Cs2LuP2S7 (C2) by r²SCAN+rVV10 -> sulfur 3p occupation number per atom 4.7, occupied S 3p band centre relative to the VBM -2.16 eV
Pb2TeS (R-3m) by r²SCAN+rVV10 -> lead 6s occupation number per atom 1.9, occupied Pb 6s band centre relative to the VBM -7.52 eV, lead 6p occupation number per atom 1.7, tellurium 5s occupation number per atom 1.8, occupied Te 5s band centre relative to the VBM -10.76 eV, tellurium 5p occupation number per atom 4.4
YAuZn2Al (Imm2) by r²SCAN -> aluminum 3p occupation number per atom 3.0, aluminum 3p band centre (filled states only, Fermi level at zero) -3.11 eV
Ti4AlSb (C2/m) by r²SCAN -> titanium 3d occupation number per atom 3.0, titanium 3d band centre (filled states only, Fermi level at zero) -1.32 eV, aluminum 3p occupation number per atom 2.5, aluminum 3p band centre (filled states only, Fermi level at zero) -2.72 eV, antimony 5s occupation number per atom 1.5, antimony 5s band centre (filled states only, Fermi level at zero) -10.53 eV
Rh6PtGa (C2/m) by r²SCAN -> gallium 4p occupation number per atom 2.2, gallium 4p band centre (filled states only, Fermi level at zero) -4.15 eV
Sr2YPd4Sb3 (P-4m2) by r²SCAN -> antimony 5p occupation number per atom 3.9, antimony 5p band centre (filled states only, Fermi level at zero) -3.17 eV
TaPd9Sb2 (P4/mmm) by r²SCAN -> antimony 5p occupation number per atom 3.2, antimony 5p band centre (filled states only, Fermi level at zero) -4.59 eV
BaPt2Ga (P63/mmc) by r²SCAN -> gallium 4p occupation number per atom 2.4, gallium 4p band centre (filled states only, Fermi level at zero) -3.40 eV
K3Cu2ZnF9 (C2) by r²SCAN+U -> fluorine 2p occupation number per atom 5.8, occupied F 2p band centre relative to the VBM -2.97 eV
La2NiGe3 (Pmm2) by r²SCAN -> lanthanum 5d occupation number per atom 2.1, lanthanum 5d band centre (filled states only, Fermi level at zero) -2.42 eV, lanthanum 4f occupation number per atom 0.2, lanthanum 4f band centre (filled states only, Fermi level at zero) -1.72 eV, nickel 3d occupation number per atom 8.9, nickel 3d band centre (filled states only, Fermi level at zero) -1.86 eV
CsSrUBr6 (P-31c) by r²SCAN+U -> cesium 5p occupation number per atom 6.0, occupied Cs 5p band centre relative to the VBM -8.71 eV, uranium 6d occupation number per atom 1.7, uranium 5f occupation number per atom 3.2, occupied U 5f band centre relative to the VBM -0.06 eV, bromine 4p occupation number per atom 5.5
Ce5Fe2B6 (R-3m) by r²SCAN -> boron 2p occupation number per atom 2.4, boron 2p band centre (filled states only, Fermi level at zero) -4.53 eV
RbSn2MoF8 (P-1) by r²SCAN+U -> rubidium 4p occupation number per atom 6.0, occupied Rb 4p band centre relative to the VBM -9.55 eV, tin 5s occupation number per atom 1.7, occupied Sn 5s band centre relative to the VBM -3.67 eV, tin 5p occupation number per atom 0.9, occupied Sn 5p band centre relative to the VBM -3.79 eV
Ti4AsPN2 (P-6m2) by r²SCAN -> titanium 3d occupation number per atom 2.8, titanium 3d band centre (filled states only, Fermi level at zero) -2.88 eV, arsenic 4s occupation number per atom 1.6, arsenic 4s band centre (filled states only, Fermi level at zero) -11.64 eV, arsenic 4p occupation number per atom 3.7, arsenic 4p band centre (filled states only, Fermi level at zero) -3.65 eV
Be2(BO3)F (R-3c) by r²SCAN -> boron 2p occupation number per atom 1.1, occupied B 2p band centre relative to the VBM -4.01 eV, oxygen 2p occupation number per atom 5.0, occupied O 2p band centre relative to the VBM -2.70 eV, fluorine 2p occupation number per atom 5.6, occupied F 2p band centre relative to the VBM -3.21 eV
HfInBi2 (R-3m) by r²SCAN+rVV10 -> bismuth 6s occupation number per atom 1.8, bismuth 6s band centre (filled states only, Fermi level at zero) -11.13 eV, bismuth 6p occupation number per atom 3.2, bismuth 6p band centre (filled states only, Fermi level at zero) -3.21 eV